* tetragonal NbAu2Ag [P4/mmm]: PBEsol+DMFT largest lasting moment of a d shell in the paramagnet 0.176 μB, largest instantaneous moment of a d shell 1.770 μB, mass enhancement of the quasiparticles 1.099